DFT results

At the HSE06 level, Ca3BeV12O32 [Cm, #8] (remark: the magnetic order is undecided) shows a net magnetization of 0.08 μ_B/atom.